Crystal & Symmetry & Method & Result & experimental value \\
\hline
Ba2Pd6AlAs & R-3m & r²SCAN & absorption of a small sphere in water (400 to 700 nm) 19 μm²/μm³; absorption of a small sphere in water (700 to 1350 nm) 4.9 μm²/μm³ & - \\
YScCSe & P6₃mc, No. 186 & r²SCAN & nearest neighbours (Sc–C) 2.43 Å; nearest neighbours (Y–C) 2.49 Å; nearest neighbours (Sc–Se) 2.78 Å & - \\
MgCuZn & Imma, No. 74 & r²SCAN & shear modulus 60.1 GPa; Young's modulus 148 GPa; Poisson ratio 0.23; density 5.71 g/cm³; hydrostatic bulk modulus 92.3 GPa; universal anisotropy index 0.10 & MgCuZn (phase not stated): bulk modulus 58 GPa \\
InCr2F6 & C2 & HSE & calculated band gap 3.17 eV & - \\
Na₂BaNpCl₈ & P2/m, No. 10 & r²SCAN+rVV10 & formation energy -2.32 eV per atom & - \\
m-Ag₂Mo₂O₇ & - & r²SCAN & elastic constant (C44) 12.6 GPa; elastic constant (C55) 18.0 GPa; elastic constant (C66) 21.4 GPa; elastic constant (C15) -3.7 GPa; elastic constant (C25) -4.1 GPa; elastic constant (C35) -1.6 GPa & - \\
Ba₂Pd₃ZnGa₄ & P4̄m2, No. 115 & r²SCAN & formation energy -0.60 eV per atom & - \\
Ba2FeNbO6 & Fm-3m & HSE & calculated band gap 3.34 eV & - \\
Rb₂TlZnCl₅ & I4/mcm, No. 140 & r²SCAN+rVV10 & band centre from the valence band top (filled shells, Zn 3d) -5.45 eV; electrons per atom (filled shells, Cl 3p) 5.7; band centre from the valence band top (filled shells, Cl 3p) -1.55 eV & - \\
Tl₃Pb₄ & I4/mmm, No. 139 & r²SCAN & absorption of a small sphere in water (400 to 700 nm) 9.8 μm²/μm³; absorption of a small sphere in water (700 to 1350 nm) 3.3 μm²/μm³ & - \\
Sr6TiRu2O12 & C2/m & r²SCAN & gap slope with pressure -0.2 meV/GPa; calculated gap slope with log volume 0.03 eV; log moment slope with log volume 0.30; hydrostatic bulk modulus 142 GPa & - \\
CrFeP & Pnma & r²SCAN & electron density of states mass 14 m_e; effective density of conduction states at 300 K 1.3e+21 per cm³; distance to the next conduction band of its spin 0.00 eV; hole mass 2.6 m_e; hole density of states mass 3.9 m_e; effective density of valence states at 300 K 1.9e+20 per cm³ & - \\
La₂Ir₅B₄ & Fmmm, No. 69 & r²SCAN & states at the Fermi level 0.26 per eV per atom & - \\
Ra₂LuRuO₆ & Fm3̄m, No. 225 & r²SCAN & sizes of spin moments (with spin-orbit coupling, Ru) 1.55 μB & - \\
RbLaSiS4 & Pnma & r²SCAN+rVV10 & mean Bader charge (Rb) 0.85 e; mean Bader charge (La) 1.95 e; mean Bader charge (Si) 2.70 e; mean Bader charge (S) -1.38 e & - \\
Mg₃HfZn₄ & I4/mmm, No. 139 & r²SCAN & formation energy -0.12 eV per atom & - \\